Calculated properties

formula, symmetry, case, theory, result, lab value
rocksalt yttrium monosulfide, "Fm-3m, No. 225", -, DFT-PBEsol, lattice constant a 5.460 Å; density 4.936 g/cm³; mean distance to the nearest neighbour 2.730 Å; shortest distance from S to its first shell of neighbours 2.730 Å; longest distance from S to its first shell of neighbours 2.730 Å, "a = 5.466 Å (NaCl type), density = 4.95 g/cm³"
potassium sulphide (K2S), "Fm-3m, No. 225", at 6 GPa, DFT-PBEsol, lattice constant a 6.862 Å; density 2.267 g/cm³; mean distance to the nearest neighbour 2.971 Å; shortest distance from K to its first shell of neighbours 2.971 Å; longest distance from K to its first shell of neighbours 2.971 Å; change in volume -17.32 %, "K2S (cubic, Fm-3m) at ambient pressure: density = 1.81 g/cm³ (298 K); K2S (fluorite, Fm-3m) at ambient pressure: a = 7.39 Å (X-ray diffraction)"